α-SiO2 (quartz) (10-10) with 7.6 vicinal Si–OH per nm², etch step (*O)SiF3 + HF(g) + HF(g) → *OH + HF(g) + SiF4(g) (HF breaking the last Si-O back bond, with a second HF as the proton's relay; once the site has reacted with 2 HF), cell area 1.31 nm²; rev-vdW-DF2//r2SCAN+rVV10 (remark: not checked against measurements); total binding energy of the two coadsorbed reactants relative to the free molecules and surface (negative if bound): -1.15 eV; overall reaction energy (isolated reactants to isolated products): -0.30 eV; reaction energy ΔE_r (free reactants to adsorbed products, desorption excluded): -0.73 eV; ΔE for desorbing both volatile reaction products: 0.43 eV
β-Si3N4(0001) slab covered with 6.0 Cl/nm² and 6.0 NH/nm², etch step (*N)2(*NH)SiCl + HF(g) + H2O(g) → (*N)2SiClF + *NH2 + H2O(g) (HF breaking the Si-N back bond (to *NH), with H2O as the proton's relay), cell area 1.50 nm²; r2SCAN+rVV10 (remark: not checked against measurements); total binding energy of the two coadsorbed reactants relative to the free molecules and surface (negative if bound): -0.75 eV
Ge(111), with one H on each top Ge atom, etch step (*Ge)SiBr3 + HF(g) + H2O(g) → *GeH + H2O(g) + SiBr3F(g) (HF breaking the last Si-Ge back bond, with H2O as the proton's relay), 1.25 nm² cell; HSE06-D3(BJ)//r2SCAN+rVV10 (remark: not checked against measurements); total binding energy of the two coadsorbed reactants relative to the free molecules and surface (negative if bound): -0.77 eV; overall reaction energy (isolated reactants to isolated products): -0.25 eV; reaction energy ΔE_r (free reactants to adsorbed products, desorption excluded): -0.85 eV; ΔE for desorbing both volatile reaction products: 0.60 eV